First-principles data

According to DFT (PBEsol), the orthorhombic Ru₅PdGa₆(001) surface (space group Immm) (film 19.1 angstroms in thickness) has a surface formation energy of 2.0 J m⁻².

At the HSE06 hybrid DFT level, neutral Vac_Pb (site 3 of 7) in tetragonal Pb₇SSe₄Te₂ (space group I4mm) (pure-element reservoirs, 28-atom supercell) shows a defect formation enthalpy ΔHf of 1.5 eV.

At the HSE06 hybrid DFT level, the tetragonal La₅Cu₄Zn(110) surface (space group P4/mmm) (film 10.2 angstroms in thickness) shows an E_vac − EF of 2.8 eV.

At the DFT (PBEsol) level, a (100)-oriented surface of ferruccite (sodium tetrafluoroborate) (film 6.8 angstroms in thickness) shows a conduction band minimum below the vacuum level of 1.5 eV.